DFT-PBEsol run on tetragonal Na2CdSiSe4 (space group I-4) finished: atomic volume = 27.3 Å³/atom
DFT-PBEsol run on tetragonal magnesium mercury selenide MgHgSe2 (space group I-42d), -1% uniaxial strain parallel to [001] finished: atomic volume = 27.4 Å³/atom
DFT-PBEsol run on VRuPtAu (space group Pmmm), +1.5% biaxial strain in the (100) plane finished: atomic volume = 14.7 Å³/atom
DFT (LDA) run on rhombohedral VTiCN (space group R3m), under an applied pressure of 7.5 GPa finished: atomic volume = 8.7 Å³/atom